Computed values

## cubic DyBe13 (space group No. 226)
DFT-r2SCAN results
imaginary dielectric function ε_2 (interband only) at 3 eV: 13
imaginary dielectric function ε_2 (interband only) at 5 eV: 12

## monoclinic ordered CoSe1.5S0.5 (space group No. 12)
r2SCAN+rVV10 results
absorption cross section per unit volume of a small sphere in water from 400 to 700 nm: 17 μm²/μm³
absorption cross section per unit volume of a small sphere in water from 700 to 1350 nm: 6.9 μm²/μm³

## triclinic C3H4BN2Cl3 (space group No. 2)
DFT-HSE06 results
calculated band gap: 5.69 eV

## tetragonal Cu8Al (space group No. 139)
DFT-r2SCAN results
electronic density of states at the Fermi level N(E_F): 0.30 per eV per atom